## AuAg₉ (space group No. 123)
EAM (force field) results
compression modulus: 107 GPa

## Ag₂Hf (space group No. 191)
PET-OMat-S (machine-learned potential) results
GH: 38.91 GPa
VRH-averaged elastic modulus E: 103.7 GPa
elastic stiffness constant C11: 173.0 GPa
elastic stiffness constant C12: 84.78 GPa
elastic stiffness constant C13: 50.27 GPa
elastic stiffness constant C33: 211.4 GPa

## Sn₂Ag (space group No. 225), -1.6% (111) biaxial strain
vdW-DF results
calculated band gap Eg: 0.00 eV

## Zn₂AgZr₃ (space group No. 123), +1.6% (001) biaxial strain
r2SCAN meta-GGA results
remark: without LO-TO splitting
highest-frequency Γ mode without LO–TO splitting: 181 cm⁻¹